Simulation summary

WMo₅C₆ (space group Amm2), under uniaxial strain of -1% in the [001] direction; PBEsol; distance from molybdenum to the furthest atom in its first coordination sphere: 2.186 Å; strain averaged over the two transverse directions: 0.227 %
Co₂Zn₂In₂O₇ (space group P6₃/mmc); r2SCAN; maximum site-projected spin moment: 2.660 μB